compound & symmetry & system & method & remark & result \\
\hline
uncoated hexagonal La2O3 (0001) & - & ordered monolayer of the phosphonic acid C6H7O3P (R-PO(OH)2 → RPO3H* + H*, R = phenyl, H* on a surface anion), grafting density 3.74 molecules/nm², 2 per simulation cell & optB88-vdW on rev-vdW-DF2 geometries & not checked against measurements; protons moved, so the layer isn't quite the equation's product; includes a rearrangement of the surface & reaction energy per molecule (from the uncoated surface and the gas, negative if favourable) -4.07 eV \\
adsorbed CH3CH2CH3 on Pt(111) & - & - & RPBE//rev-vdW-DF2 & the same calculation in rev-vdW-DF2 missed its lab check & adsorption energy (negative if bound) 0.27 eV; formation energy (against CH4(g) and H2(g)) 1.88 eV \\
thermal ALD of Ni on Ni(111) using Ni(Me-amd)2 followed by O3 and then H2 & - & doses: 10 Pa for 2 s then 100 Pa for 10 s then 100 Pa for 10 s, with 5 s purges, Me-amd: N,N'-dimethylacetamidinate & a mean-field microkinetic model on optB88-vdW//rev-vdW-DF2 (worse than guessing on published processes) & this model missed its lab check; the model has no sink for the precursor's carbon, so any that stays limits growth; no growth of Ni, with solid C favoured; that may be false, as this functional puts deposition too far uphill & net Ni growth per cycle (100 °C) 0.098 atoms/nm² \\
a bilayer of HfSSe (Se-Hf-S from the bottom) on HfSSe (S-Hf-Se from the bottom) in AbC AcB stacking & - & sites lettered from the bottom, anions in capitals & HSE06-D3(BJ) on r²SCAN+rVV10 geometries & not checked against measurements & electrostatic potential step (vacuum above minus below) 57.1 mV \\
Sc-terminated ScSi(010) with subsurface interstitial H & - & axes c < a < b, the most weakly bound atom of an adsorbed layer of 10.3 H atoms/nm² (6 per cell), with the others left on the surface, most stable site 2.15 to 4.3 Å deep & rev-vdW-DF2 & - & height of H above the clean surface's top atoms -3.62 Å; distance from H to the nearest Sc 2.11 Å; distance from H to the nearest Si 2.46 Å; distance from H to the nearest other H of the layer 5.07 Å; Bader charge of H -0.58 e \\
H interstitial near the Si(001) interface with Si3N4 & - & d = 0.4 Å from interface 1 into a-Si3N4, bonding: 1 N (q = +1), 1 Si (q = -1) & HSE06 & one site in one model; one charge is only metastable; its rebonding leaves an atom further out short of a bond; its depth differs with its charge; this method missed its lab check & transition level above valence band of Si (+1/0) 1.73 eV; transition level below conduction band of Si (+1/0) -0.60 eV; transition level above valence band of amorphous Si3N4 (+1/0) 3.23 eV; transition level below conduction band of amorphous Si3N4 (+1/0) 1.22 eV \\
bixbyite In2O3 & Ia-3 & Hf on In's site next to Zn on In's site, charge +1, spin 1/2, on the In site with 6 O at a mean 2.19 Å and the In site with 6 O at a mean 2.19 Å, about C1 symmetry, nucleus: In with 6 O at 2.12 to 2.26 Å, 2.26 Å from the atom with the most spin & PBEsol on HSE06 geometries & a lower, rearranged state exists; the isotropic part lacks core polarization & isotropic ¹¹⁵In hyperfine coupling a -58.8 MHz; axial ¹¹⁵In hyperfine coupling b (A∥ = a + 2b) 0.08 MHz \\
β-phase Si3N4 (0001) surface with areal densities of 6.0 NH2/nm² and 6.0 NH/nm² & - & band of the Si-N stretch of NH2 bonded to Si (mixed with the motion of the slab's own bonds; one mode per cell) at the reacting site after the step N-HfCl2(NH2)* + NH3 → N-HfCl(NH2)2* + HCl (earlier: HfCl4 binds at N-H and loses Cl as HCl, then NH3 replaces the grafted group's Cl with NH2, releasing HCl), cell area 1.5 nm² & r²SCAN+rVV10 & such values missed their lab check in r2SCAN+rVV10; the product may have lower forms; less sure, as it couples to atoms that were held & harmonic wavenumber 826 cm-1; harmonic wavenumber with D in place of H 795 cm-1 \\
GaAl3P4 & P-43m, No. 215 & Na_Ga, alloy with ordered site occupancies, growth conditions best suited to forming the defect, μ_Na − μ_Na(elemental) = -0.71 eV, μ_Ga − μ_Ga(elemental) = -0.74 eV & r²SCAN with HSE06 band edges & not converged with the cell's size; not checked against measurements & formation energy with Fermi level at valence band top (charge +1) 3.01 eV \\
InP & - & P_i, charge 0, Cs symmetry, local vibrational mode: the highest of 3 found about its light atoms, mainly a stretch of P-P & HSE06 at r²SCAN's lattice & - & harmonic wavenumber (64-site cell, one k-point) 522 cm-1 \\
O vacancy with added Cl near the interface of amorphous SiO2 on β-Ga2O3(-201) & - & 1.0 Å on the β-Ga2O3 side of interface 1 & HSE06 & one site in one model; shallow levels aren't counted & stable charge across the gap of β-Ga2O3 1 e \\
F migration toward the Si/Ti-terminated (210) face of TiSi from just beneath it & - & axes b < c < a, 1.0 F atoms/nm², from its most stable site up to 2.15 Å deep to that on the surface & RPBE + harmonic transition-state theory on rescaled rev-vdW-DF2 geometries and vibrations & not checked against measurements; a host atom moved far off its site & log10 of the rate constant in s⁻¹ (200 °C) 8.7; log10 of the rate constant in s⁻¹ (300 °C) 9.4; log10 of the rate constant in s⁻¹ (400 °C) 9.9 \\